Calculated properties

r2SCAN run on tetragonal Zr3Rh5Si2 in P4/mbm finished: average imaginary part of the interband relative permittivity (800–2500 nm) = 28